RPBE on r2SCAN+rVV10 geometries run on a shorted capacitor of wurtzite ZnO (0001) between Ti-ended TiN(111) electrodes, 8 cation planes thick, rock-salt TiN strained to fit the film, single domain (remark: not checked against measurements; an interface reacted; sensitive to the k-mesh; carriers spilled into the film in r2SCAN+rVV10, so barriers and fields reflect a pinned band edge, not the interface) finished: out-of-plane internal field E_int in the film (positive if parallel to the polarization) = 2.4 MV/cm
r2SCAN on HSE06 geometries run on monoclinic ZrO2 in P21/c, Ge on Zr's site next to Mg on Zr's site, charge -1, spin 1/2, about C1 symmetry (remark: this charge is never the stable one) finished: total spin population on the Ge atoms = -0.01 electrons, total spin population on the Mg atoms = 0.00 electrons, total spin population on the O atoms = 1.03 electrons, total spin population on the Zr atoms = -0.02 electrons
ωB97M-V//ωB97X-D3(BJ) run on gas-phase dissociation SbMe2(tBu) → SbMe2 + tBu (remark: not checked against measurements) finished: D_0 = 2.15 eV
DFT (r2SCAN) run on Ge_P-doped InAlP2 (P-4m2) at 6.25% site fraction, 1.4×10²¹ Ge/cm³, atomically ordered alloy, neutral dopants on a regular lattice, r2SCAN cell of the dopant-free crystal (remark: not checked against measurements) finished: mean stress-free linear lattice strain = 0.306 %, eigenstrain along the c axis = 0.787 %, eigenstrain perpendicular to the c axis = 0.066 %, fractional lattice constant change divided by dopant number density = 2.25 Å3, calculated change in Eg due only to the lattice strain from the dopants = -0.009 eV
HISS run on monoclinic HfO2 in P21/c, Si on Hf's site next to a vacancy of O, on the O site with 3 Hf neighbours at a mean 2.08 Å, net spin 0 μB at charge -2 and 1 μB at charge -3, in a metastable form at charge -3 (remark: it has rearranged away from the named sites; one charge is never the lowest (negative U); this method missed its lab check) finished: (2−/3−) triple acceptor level above the valence band = 6.20 eV, (2−/3−) triple acceptor level below the conduction band = 0.37 eV
DD-PBE0 on HSE06 geometries run on rutile GeO2, Ru(Ge) center, charge +1, spin 3/2, about D2h symmetry, nucleus: Ge with 6 O at 1.87 to 1.95 Å, 3.48 Å from the atom with the most spin, mean of 4 alike finished: ∫(ρ↑ − ρ↓) dV over the atom's Voronoi cell = 0.002 electrons
transition-state theory on r2SCAN+rVV10 run on amorphous SrTiO3, reaction Ti-O + NH3 → Ti-NH2 + H-O of one molecule with one Ti-O bond, at one 1.78 Å bond picked as typical, with the attacked Ti bonded to 4 O, and the leaving O to 1 Ti and 3 Sr at angles of 99°, 108° and 133° to the bond (remark: not checked against measurements; a learned potential made the glass; other bonds change too; may be several orders of magnitude too high; the search is unsure in glasses with a metal; includes the molecule's move from another atom, where it may react more easily; the attacked bond doesn't fully break; no tunnelling or back reaction) finished: log₁₀ of the elementary-step rate constant in s⁻¹ once the molecule has reached the bond, at 25 °C = -11.3
hybrid DFT (HSE06) run on ordered Hf0.5Zr0.5O2 in Pc, La(Hf)-Y(Zr) associate, polar orthorhombic phase, Hf and Zr in alternate (001) planes, charge -1, spin 1/2, about C1 symmetry, nucleus: O with 1 Hf at 2.02 Å, 1 Zr at 2.15 Å, 1 O at 2.28 Å and 1 La at 2.53 Å, 2.28 Å from the atom with the most spin (remark: this charge is never the stable one; the defect's images may have set the spin's place) finished: spin-up minus spin-down p occupation in the atom's PAW sphere = 0.347 electrons
PBEsol on r2SCAN geometries run on an extra Pt atom in amorphous HfO2, charge +3, Fermi level at mid-gap, mean over cells' lowest sites (remark: not checked against measurements; a learned potential made the glass) finished: solution energy with respect to elemental bulk Pt = 4.44 eV, solution energy referenced to the isolated Pt atom = -1.97 eV
r2SCAN-D4//ωB97X-D3(BJ) run on the gas-phase dissociative ionization e⁻ + Nb(SiMe3)Cl4 → NbCl4 + SiMe3⁺ + 2 e⁻ (remark: not checked against measurements) finished: 0 K thermochemical threshold energy = 7.83 eV
DFT (r2SCAN) run on hexagonal VN in P-6m2, Fe(N) center (remark: not checked against measurements) finished: heat of solution of iron (references: bulk Fe, N2) = 8.57 eV
LAK on r2SCAN geometries run on amorphous In-Ga-Zn oxide (In:Ga:Zn = 1:3:2), Zn atom (with a share of the trapped electrons; neighbours O at 1.97, 2.04 and 2.13 Å; nearest metal In at 2.57 Å; 2.4 Å from the defect) at interstitial H (charge -1; as a hydroxyl; nearest metals Zn at 2.4 Å, Zn at 2.4 Å, Zn at 2.4 Å, Ga at 2.6 Å and In at 2.7 Å) (remark: such values missed their lab check; a learned potential made the glass; metals trap two of the electrons, and in HSE06 such forms are almost never as stable as charge +1; includes a lasting rearrangement of the glass) finished: ⁶⁷Zn quadrupolar coupling constant C_Q = 16.4 MHz, η (EFG) = 0.88
r2SCAN on HSE06 geometries run on zinc-blende SiGe in F-43m, Cr on Si's site, an ordered alloy, charge -1, spin 3/2, about C3v symmetry, nucleus: Cr with 4 Ge at 2.45 to 2.46 Å, part of the defect and with the most spin (remark: not checked against measurements; may be spin-contaminated) finished: eQV_zz/h at the ⁵³Cr nucleus = 30.7 MHz
PBEsol ΔSCF on r2SCAN+rVV10 geometries run on bare Mo(110), O atom (bonded to P, and to 2 Mo of the surface) of intact adsorbed BuPO3H2, coverage 0.65 per nm² (remark: its lab check passed, but had no case like this) finished: O 1s core-level binding energy (CLBE, Fermi-level reference, aligned to one measured peak) = 532.45 eV
r2SCAN with semicore states run on amorphous 5:1:6 indium-gallium-zinc oxide, In atom (bonded to 5 O at 2.06 to 2.43 Å), pristine, quenched model 7 (remark: such values missed their lab check, which had only other elements; a learned potential made the glass) finished: nuclear quadrupole interaction constant C_Q(¹¹⁵In) = 80 MHz
HSE06 (relaxed in HSE06) run on H interstitial in amorphous In-Sn-O (In:Sn = 9:1), sample #1 (153 atoms), Fermi level at the CBM, relative to ½H2 (remark: a learned potential made the glass; not checked against measurements; includes a lasting rearrangement of the glass) finished: formation energy at the energetically preferred site for a hydroxyl beside a pair of trapped electrons, net charge -1 = 0.64 eV
DFT (r2SCAN) run on amorphous 3:2:1 indium-gallium-zinc oxide, O atom (bonded to 2 In, 1 Ga and 1 Zn; 3.86 Å from the defect) at interstitial H (charge +1; as a hydroxyl; nearest metals Ga at 2.4 Å, Ga at 2.6 Å, Ga at 2.6 Å, In at 2.6 Å and In at 2.9 Å) (remark: such values missed their lab check; a learned potential made the glass; the sign means little, as η is near 1) finished: nuclear quadrupole coupling constant C_Q of ¹⁷O = 2.45 MHz, η (EFG) = 0.91
rev-vdW-DF2 on r2SCAN+rVV10 geometries run on vitreous HfSiO4, reaction Hf-O + CH3OH → Hf-OCH3 + H-O of one molecule with one Hf-O bond, for one 2.11 Å bond chosen as representative, with 6 O around the Hf under attack and 1 Si plus 2 Hf around the leaving O, at 92° and 135° to the bond (remark: barely checked against measurements; a learned potential made the glass; other bonds change too; probably about 0.2 eV too low, to judge by coupled cluster on molecules; the search is unsure in glasses with a metal; the attacked bond doesn't fully break) finished: TS energy (relative to the isolated molecule and bare glass) = 1.58 eV, reaction barrier measured from the molecule's most stable state beside the bond = 1.02 eV
HSE06-D3(BJ)//r2SCAN+rVV10 run on β-Si3N4(0001) with F and NH coverages of 6.0 and 6.0 nm⁻², etch step (*N)2(*NH)SiF + HF(g) + H2O(g) → (*N)(*NH)SiF2 + *NH + H2O(g) (HF breaking the Si-N back bond (to *N), with H2O as the proton's relay), cell area 1.50 nm² (remark: not checked against measurements) finished: combined adsorption energy E_ads of both molecules in the pre-reaction complex (negative if favourable) = -0.90 eV, reaction energy from separated reactants to separated products = 0.20 eV, ΔE_rxn (separated reactants → separated products, best site found) = -0.14 eV, energy change on forming the adsorbed products from the separated reactants = -0.22 eV
PBEsol on HSE06 geometries run on wurtzite AlN in P6_3mc, O(N)-Y(Al) associate, charge 0, spin 1/2, about C1 symmetry, nucleus: Al with 4 N at 1.86 to 1.90 Å, 3.09 Å from the atom with the most spin (remark: this charge is never the stable one; the isotropic part lacks core polarization) finished: isotropic component of the aluminum-27 hyperfine interaction = 39.1 MHz, ²⁷Al anisotropic hyperfine constant b (A∥ = a + 2b) = 1.81 MHz
PBEsol on r2SCAN geometries run on hexagonal MoC in P-6m2, chromium impurity atoms dissolved, Δμi ≤ 0 and vacancy E_f ≥ 0 as the only bounds on the rich limits, no limits from other compounds (remark: not checked against measurements) finished: equilibrium Ea for interstitial diffusion from the ground-state site, Mo-rich = 7.27 eV, equilibrium Ea for interstitial diffusion from the ground-state site, C-rich = 7.72 eV
PBEsol ΔSCF on r2SCAN+rVV10 geometries run on bare α-Al2O3(1-102), surface Al atom (bonded to 5 O, and to O of the adsorbate; 0.1 Å below the adsorbate-free surface's top heavy atom; one of 2 alike) beside intact adsorbed acetic acid, coverage 0.82 per nm² (remark: at best metastable, as a reacted form is lower) finished: Al 2p3/2 CLS relative to the substrate component = 0.01 eV
r2SCAN ΔSCF on r2SCAN+rVV10 geometries run on hydroxylated anatase TiO2 (001) facet with 4.7 singly coordinated OH groups per nm², C atom (in C5H9N2, which has no bond to the surface; bonded to H, C and N; one of 2 alike) of reacted 1,3-dimethylimidazol-2-ylidene (turned into C5H9N2 (with H from the slab, with no bond to the surface)), adsorbate coverage of 0.78 per nm² (remark: not checked against measurements; the real surface's full reconstruction is left out; other products may be lower) finished: core-level C 1s binding-energy shift (relative to C bonded to H, C and N in gaseous IMe) = 1.53 eV, initial-state part of the C 1s shift (relative to C bonded to H, C and N in gaseous IMe) = 2.50 eV, final-state (screening) part of the C 1s shift (relative to C bonded to H, C and N in gaseous IMe) = -0.97 eV
LAK with a full core hole on r2SCAN geometries run on amorphous Ga-Zn oxide (Ga:Zn = 1:5), O atom (of a hydroxyl; neighbours Zn at 2.01 Å (which has 4 O), Zn at 2.01 Å (4 O), Zn at 2.04 Å (4 O); H at 0.977 Å; 0.98 Å from the defect) at interstitial H (charge +1; as a hydroxyl; nearest metals Zn at 2.4 Å, Zn at 2.5 Å, Zn at 2.6 Å, Zn at 2.6 Å and Ga at 2.8 Å) (remark: such values missed their lab check; a learned potential made the glass) finished: ΔE_onset (O K-edge XAS, relative to the same atom without the defect) = 2.23 eV, O K-edge XAS centroid shift vs. the same atom in the defect-free structure = 0.68 eV